Simulation summary

DFT-PBEsol run on HfOTe (space group P4/nmm) finished: calculated smallest direct gap = 1.026 eV
DFT (LDA) run on KAgF6 (space group R-3m), at 4.5 GPa finished: volume = 12.1 Å³/atom
r2SCAN+SOC run on TiMo2Nb3C3 (space group R3) finished: energy of formation = -0.51 eV/atom
DFT-PBEsol run on BiInO2S (space group P4mm) finished: shear modulus (Hill average) = 28.45 GPa, Young's modulus (Hill average) = 77.40 GPa, elastic constant C11 = 153.9 GPa, elastic constant C12 = 89.44 GPa, elastic constant C13 = 56.37 GPa